First-principles data

compound; symmetry; case; functional; remark; net spin moment of the cell [μB]; largest spin moment on one atom [μB]
tetragonal ordered K0.5Na0.5MgBi; P4mm, #99; neutral Mg vacancy defect (VMg), 24-atom supercell; TPSS; doubtful; 0.222; 0.046
tetragonal ordered Ga0.2Al0.8P0.8As0.2; I-4, #82; neutral Ga vacancy defect (VGa), 40-atom supercell; PBEsol; doubtful: the moment doesn't fit the electron count, so bands are partly filled on this k-mesh; 2.797; 0.292
orthorhombic BaNCOI; Pnma, #62; As on the C site (AsC), site fraction 1/8; r2SCAN; -; 1; 0.357
6H-ZnS; P63mc; Sb substituting for S (site 1 of 3), 1 in 24; r2SCAN+D3(BJ)-ATM; doubtful: the moment doesn't fit the electron count, so bands are partly filled on this k-mesh; 0.778; 0.207
MgZrTiO5; Cmc21; N substituting for O (site 5 of 5), 5% N; MGGAC; -; 0.991; 0.584
GaAl5N4P2; Cm; Si substituting for P (site 2 of 2), 1 in 8; r2SCAN+rVV10; doubtful; 0.333; 0.079
trigonal Sn4VS5Se5; P3m1, #156; neutral Li at an interstitial site (Li(i)), 45-atom supercell; BEEF-vdW; doubtful: the cells may differ in a second way, such as a distortion that only some of them made, so their differences needn't come from the stated change; 3.358; 1.618
sulvanite-type Cu3VTe4; P-43m; Ni substituting for Cu, 1 in 12; r2SCAN; doubtful: the moment doesn't fit the electron count, so bands are partly filled on this k-mesh; 0.655; 0.449
orthorhombic AlSc5N6; Pmmm, #47; neutral Al vacancy defect (VAl), 48-atom supercell; LDA; doubtful; 0.004; 0.000
monoclinic H2MnSeO5; C2/c, #15; neutral Mn vacancy defect (VMn), 36-atom supercell; TASK; not the ground state; 13; 4.556
wolframite-type scandium niobate; P2/c, #13; Ni on the Sc site (NiSc), site fraction 1/4; mBJ; -; 3; 2.177
cotunnite-type calcium fluoride; -; neutral F vacancy defect (VF) (4-fold site), 24-atom supercell; AK13; -; 0.999; 0.054